## Tl2PdBr3F (Amm2)
r2SCAN+rVV10 results
energy of formation: -1.0 eV per atom

## cubic Ni2ZnGe (Fm-3m)
r2SCAN results
energy of formation: -0.2 eV per atom

## rhombohedral LiPd (R-3m)
r2SCAN results
energy of formation: -0.4 eV per atom

## tetragonal MgNiGe (P4/nmm)
r2SCAN+rVV10 results
energy of formation: -0.3 eV per atom